Calculated properties

Task: estimate the PET-MAD-S 1.6 (machine-learned potential) result for lithium aluminum disulfide (LiAlS2) [I-42d, #122].
Answer: elastic tensor component C44 35.75 GPa, ν_VRH 0.288, longitudinal wave velocity of the polycrystalline aggregate 6.190 km/s, transverse sound velocity vt of the polycrystalline aggregate 3.378 km/s and θD from elastic constants 414.1 K

Task: estimate the r2SCAN meta-GGA result for the Mo4Ta4W3 (110) surface [C2/m, #12] (13.3 Å slab).
Answer: near-Fermi-level density of states (DOS, window half-width ≈ 0.2 eV) 0.662 states/eV per atom

Q: What does GGA-PBEsol give for the (010) surface of Zr2NiS4 [Cm] (5.5 Å film)?
A: The conduction band minimum below the vacuum level is 4.46 eV.

Task: estimate the HSE06 hybrid DFT result for the As2In2ORb2 (010) surface [C2/m, #12] (6.4 Å slab).
Answer: calculated E_gap 1.40 eV

Task: estimate the r2SCAN meta-GGA result for the point defect Co(Pd) in Fe3Ni3PdPt [P4mm, #99] (1 out of 4).
Answer: lattice parameter a 3.630 Å, c-axis lattice parameter 7.426 Å, mean distance between the dopant and its 12 nearest neighbours 2.550 Å and ΔV_atom/V_atom -1.303 %

Q: What does r²SCAN+rVV10+SOC give for the Ga6PdRu5 (001) surface [Immm, #71] (12.7 Å slab) (remark: doubtful: it includes the strain energy of another functional's geometry)?
A: The γ_surf is 2.23 J/m^2.

Task: estimate the MACE-MPA-0 (machine-learned potential) result for silver aluminum oxide (AgAlO2) [I-42d, #122].
Answer: compression modulus 98 GPa

Task: estimate the PET-OMat-S (machine-learned potential) result for the point defect Hf(Mo) (site 3 of 3) in Mo5Ta6W [C2/m, #12] (1 out of 10).
Answer: substitutional energy 0.91 eV

Q: What does PET-OMat-S (machine-learned potential) give for the CrMo (010) surface [Cmmm, #65] (8.5 Å slab)?
A: The γ_surf is 2.69 J/m^2.

Q: What does HSE06 hybrid DFT give for the CIn2Y6 (111) surface [Fm-3m, #225] (16.8 Å slab)?
A: The near-Fermi-level density of states (DOS, window half-width ≈ 0.2 eV) is 0.572 states/eV per atom.

Task: estimate the HSE06 hybrid DFT result for the IrRuSi2Sr (100) surface [I-4m2, #119] (12.5 Å slab) (remark: doubtful: it includes the strain energy of another functional's geometry).
Answer: γ_surf 1.92 J/m^2

Task: estimate the GGA-PBEsol result for the NbTi5Zn6 (001) surface [Immm, #71] (5.9 Å slab).
Answer: near-Fermi-level density of states (DOS, window half-width ≈ 0.2 eV) 1.146 states/eV per atom and electron spin polarization in an energy window around EF 2.18 %

Q: What does r2SCAN meta-GGA give for the point defect Sc(Y) in perovskite GaO3Y [Pnma, #62] (1 out of 8)?
A: The lattice parameter a is 5.527 Å, the unit cell dimension b is 7.546 Å, the c-axis lattice parameter is 5.236 Å, the mean distance between the dopant and its 8 nearest neighbours is 2.357 Å and the ΔV_atom/V_atom is -0.942 %.

Task: estimate the GGA-PBEsol result for a thin film exposing the (11-20) face of CuIn2Ni2 (approximately 8 Å thick, indexed in the unit cell of the ordered structure).
Answer: lattice parameter a 5.056 Å, unit cell dimension b 7.309 Å, average nearest-neighbor distance ⟨dNN⟩ 2.482 Å and thickness excluding van der Waals radii 6.967 Å

Task: estimate the r2SCAN meta-GGA result for Si substituting for As in Li4BaAs2 [R-3m] (1 in 14).
Answer: substitutional energy 3.12 eV

Q: What does r2SCAN meta-GGA give for the (100) surface of LaZnNiGe2 [I-4m2] (4.1 Å film)?
A: The E_vac − EF is 3.86 eV.